third transition state in the aqueous cleavage of the Si-H bond of Si(SiH3)F2-H (a cluster model of silicon) by acid hydrolysis with H3O⁺, 3 further explicit waters, etchant at 1 mol/L, associative path; at this point: Si-H breaks and H transfer by ωB97M-V/SMD//B3LYP-D4 → Si-H Wiberg bond order (bond to the leaving group) 0.38, q_IAO(central Si) 1.50 e, leaving-hydrogen IAO charge -0.28 e
hydroxylated h-La2O3(0001) (10.0 OH nm⁻²), band of the bend of OH bonded to three La (the highest in wavenumber of 3 such; one mode per cell) at the reacting site before the step O-HfCl3* + H2O → O-HfCl2(OH)* + HCl (earlier: HfCl4 binds at O-H and loses Cl as HCl), lateral cell size 1.2 nm² by r2SCAN+rVV10 (remark: not checked against measurements; one of several forms of this termination) → IR intensity per cell with the field normal to the surface 1.6 km/mol
gaseous BF2(NH2), name: aminodifluoroborane by G0W0@ωB97X-D3(BJ)//ωB97X-D3(BJ) → ionisation energy of occupied level 1, counted from the highest, degenerate levels grouped 11.6 eV, ionisation energy of occupied level 2, counted from the highest, degenerate levels grouped 15.2 eV, ionisation energy of occupied level 3, counted from the highest, degenerate levels grouped 15.4 eV, ionisation energy of occupied level 4, counted from the highest, degenerate levels grouped 15.7 eV, ionisation energy of occupied level 5, counted from the highest, degenerate levels grouped 17.3 eV, ionisation energy of occupied level 6, counted from the highest, degenerate levels grouped 18.3 eV
reaction AlCl* → Al* + Cl* on Al/Cu-terminated θ-CuAl2(101) by RPBE//rev-vdW-DF2 (remark: this method puts whole depositions too far uphill) → energy of reaction with all species adsorbed separately 0.17 eV
clean Rh(111), surface Rh atom (bonded to H and 9 Rh, and to C of the adsorbate; 0.1 Å above the adsorbate-free surface's top heavy atom) beside the adsorbed product of the step NMe2* → MeN=CH2* + H* (earlier: NMe2 is adsorbed alone), coverage = 1.01/nm2 by RPBE ΔSCF on r2SCAN+rVV10 geometries (remark: its lab check passed, but had no case like this; the product may have lower forms) → Rh 3d5/2 binding energy (referenced to the Fermi level, calibrated to one measured line) 307.19 eV, EB(Rh 3d5/2) − EB(substrate Rh 3d5/2) -0.03 eV
short-circuited capacitor of tetragonal P4mm PbZr0.5Ti0.5O3(001) with Ir-terminated IrAl(001) electrodes, 16 cation planes thick, ending in (Zr,Ti)O2 below and PbO above, ordered alloy, CsCl-type IrAl strained to fit the film, abrupt single-domain model, at the bottom electrode by PBEsol on r2SCAN+rVV10 geometries (remark: the same calculation in r2SCAN+rVV10 missed its lab check; the electrode is strained by up to 5.7%; sensitive to the k-mesh; carriers spilled into the film in r2SCAN+rVV10, so barriers and fields reflect a pinned band edge, not the interface; includes any change in the interface's bonding) → electron barrier with polarization pointing away from the electrode minus that with it pointing toward the electrode 1.28 eV
near-interfacial nitrogen vacancy in the Al2SiO5/GaN(0001) system, 4.1 Å into the GaN from interface 1, the Ga face, (0001), of GaN against Al2SiO5, total charge +2, reaction: H in the N vacancy → the vacancy + H on a nearby anion by r²SCAN (remark: one path at one site in one model; not checked against measurements) → forward activation energy 2.19 eV, ETS − EFS 1.40 eV, reaction energy 0.79 eV
vapor-phase ligand metathesis of InH2F with AlH3 giving InH3 and AlH2F by r2SCAN-D4//ωB97X-D3(BJ) (remark: not checked against measurements) → ΔHr(T = 298 K) -108.4 kJ mol⁻¹
ordered Ga0.5Al0.5Sb in P-4m2, no. 115, Mo in an interstitial position, alloy with ordered site occupancies by r2SCAN+rVV10 with HSE06 band edges (remark: a lower state may be missing; spin-orbit coupling matters here, and is left out; less sure for a partly filled d or f shell) → charge-state transition level (+1/0) referenced to the VBM 0.48 eV, charge-state transition level (+1/0) under the CBM 0.61 eV
Pca2₁ HfO2 with 6.25% La on cation sites, compensated by vacancies on 1.56% of O sites, on a (001) polar-phase template at -3% epitaxial strain, in its own energetically favored orientation, one Hf30La2O63 quasirandom configuration by r2SCAN+rVV10 → volume per cation 33.23 Å^3, mean in-plane stress (tensile positive) -5.2 GPa
Ni1 Si1 in Pnma, no. 62, pair of substitutional As on the Si site and off-centre substitutional N on the Ni site, MnP structure, 96-atom host supercell by r²SCAN (remark: not checked against measurements; may include binding to the vacancy beside N; the interaction reaches far, so further shells and periodic images may matter; only an order of magnitude, with no vibrational entropy) → log₁₀ Keq for the pairing reaction X + Y ⇌ XY at 100 °C (dilute limit, concentrations normalized per host atom) 4.2, log₁₀ Keq for the pairing reaction X + Y ⇌ XY at 400 °C (dilute limit, concentrations normalized per host atom) 2.7
Ag monomer at an A step (square microfacet) on Al(111) by GGA-PBEsol (remark: the same calculation in r2SCAN+rVV10 missed its lab check on metal adatoms) → energy change on adsorbing a free atom at the step's foot (negative if bound) -3.223 eV
PH3 adsorbed on the clean GaSb(110) surface, molecularly adsorbed at 0.63 per nm² by r2SCAN+rVV10 → d_min(P_ads-Ga_surf) 2.47 Å, largest-magnitude change in P-H bond length on adsorption (signed) -0.009 Å
gaseous Ti(vinyl)4, name: tetravinyltitanium by binary-encounter-Bethe (BEB) theory on G0W0 levels//ωB97X-D3(BJ) (remark: not checked against measurements) → Maxwellian-averaged ionization rate coefficient at an electron temperature of 2 eV 9.7e-16 m³/s, Maxwellian-averaged ionization rate coefficient at an electron temperature of 3 eV 7.1e-15 m³/s, Maxwellian-averaged ionization rate coefficient at an electron temperature of 5 eV 4.2e-14 m³/s, Maxwellian-averaged ionization rate coefficient at an electron temperature of 10 eV 2e-13 m³/s
corundum (Al2O3), complex of a Ca dopant on an Al site and a Zn dopant on an Al site, minimum-energy configuration at every charge state by HSE (remark: the pair may not be bound; not checked against measurements) → minimum principal component of the elastic dipole tensor, charge state -2, Fermi level at the valence band maximum (positive for expansion) 17.3 eV, elastic dipole tensor, middle principal component, q = -2, EF at VBM, positive if the defect expands the lattice 38.3 eV, P_max(q = -2, EF = E_VBM), largest eigenvalue of the elastic dipole tensor (positive = expansion) 42.0 eV
6-layer stack of BN in Ab Bc Ab Bc Ab Bc stacking, stacking listed bottom to top, anions in uppercase by rev-vdW-DF2 (remark: not checked against measurements; this method probably binds layers somewhat too strongly) → layer-layer binding energy per vdW interface 21.44 meV/Å^2